{"compound": "Co2PtSi2", "space_group": "No. 127", "method": "MACE-MPA-0 (machine-learned potential)", "formation energy from the elements [eV atom⁻¹]": -0.5}